First-principles data

KBeP (space group C2/m, #12) | HSE06 hybrid DFT | calculated energy gap 2.76 eV
CaLaAgFeO6 (space group Pc) | HSE06 hybrid DFT | calculated energy gap 1.63 eV
2H-aluminium nitride | GW (G₀W₀@r2SCAN) | calculated energy gap 6.36 eV; vs experimental value: band gap 6.2 eV (2H, 300 K)
C<sub>10</sub>H<sub>4</sub>F<sub>2</sub> (space group P2<sub>1</sub>/c, #14) | HSE06 hybrid DFT | calculated energy gap 3.68 eV
Au6GaSn2 (space group C2/m) | r2SCAN meta-GGA | calculated energy gap 0.00 eV
Na<sub>2</sub>CaNpTe<sub>4</sub> (space group P2/m, #10) | HSE06 hybrid DFT | calculated energy gap 1.18 eV
Sr<sub>3</sub>Fe<sub>2</sub>MoO<sub>9</sub> (space group C2/m, #12) | HSE06 hybrid DFT | calculated energy gap 2.32 eV
Cs<sub>8</sub>H<sub>5</sub>F<sub>3</sub> (space group R-3m, #166) | HSE06 hybrid DFT | calculated energy gap 3.58 eV
Na3Pr(BO3)2 (space group P21/c) | HSE06 hybrid DFT (remark: 4f levels left out) | calculated energy gap 5.60 eV
C12H10BiI3N2 (space group P-1) | HSE06 hybrid DFT | calculated energy gap 2.72 eV
C<sub>6</sub>H<sub>14</sub>N<sub>2</sub>O<sub>10</sub> (space group P-1, #2) | r2SCAN+rVV10 | calculated energy gap 2.88 eV
silver tetrathiotungstate (space group I-42m, #121) | HSE06 hybrid DFT | calculated energy gap 2.11 eV
Sc<sub>2</sub>HfCu<sub>3</sub> (space group Cmmm, #65) | r2SCAN meta-GGA | calculated energy gap 0.00 eV
Mg<sub>2</sub>Pd<sub>9</sub>Au (space group P4/mmm, #123) | r2SCAN meta-GGA | calculated energy gap 0.00 eV
Rb2Li2CeSe4 (space group C2/m) | HSE06 hybrid DFT | calculated energy gap 1.83 eV
NpPO<sub>4</sub> (space group P2<sub>1</sub>/c, #14) | HSE06 hybrid DFT | calculated energy gap 3.93 eV